DFT results

At the r2SCAN level, substitutional arsenic on the silicon site neighboring substitutional tin on the silicon site in α-quartz silicon dioxide (net charge +1 e) shows a Bader charge of one O atom 0.8 Å from the defect center of -1.17 e, a Bader charge of one O atom 2.3 Å from the defect center of -1.33 e, a Bader charge of one O atom 2.4 Å from the defect center of -1.41 e, a net Bader charge of one oxygen atom located 2.8 Å from the center of the defect, for the lower-valued of 2 kinds of site there of -1.40 e, a Bader charge of one O atom 2.8 Å from the defect center (higher value of the 2 types at that distance) of -1.33 e and a Bader charge of one O atom 3.0 Å from the defect center of -1.33 e.

At the r2SCAN on r2SCAN+rVV10 geometries level, a surface O atom (bonded to 3 Hf; 3.2 Å below the surface's top heavy atom; one of 3 alike) of surface-hydroxylated m-HfO2(-111) (2.3 OH_t and 2.3 OH_br per nm²) shows an O Bader charge (ground state) of -1.28 e and a Bader charge of O with the core hole (hole charge included) of -0.78 e.

According to r2SCAN, substitutional hafnium on the aluminum site neighboring interstitial hydrogen in α-aluminum oxide (R-3c, no. 167) (charge 0, atom: O with 3 Al at 1.85 to 1.94 Å and 1 Hf at 2.01 Å, 2.0 Å from the defect) has a net Bader charge on O in the ground state of -1.55 e and a Δq_Bader(O) relative to the pristine bulk of 0.12 e.

According to r2SCAN on r2SCAN+rVV10 geometries, a surface O atom (bonded to H and Sn; accepting an H bond from O; level with the surface's top heavy atom; one of 6 alike) of hydroxylated rutile SnO2(110), with 4.7 terminal OH and 4.7 bridging OH per nm² has an O Bader charge (ground state) of -1.27 e and a Bader charge of O with the core hole (hole charge included) of -0.78 e.

At the r2SCAN on r2SCAN+rVV10 geometries level, a surface O atom (bonded to H and Zr; accepting an H bond from O; 0.3 Å above the adsorbate-free surface's top heavy atom) beside intact adsorbed SiMe2(NMe2)2 on hydroxylated monoclinic ZrO2(-111) surface (4.5 bridging OH/nm²) (adsorbate coverage of 0.75 per nm²) (remark: a bond of the surface opens) shows an O Bader charge (ground state) of -1.28 e and a Bader charge of O with the core hole (hole charge included) of -0.80 e.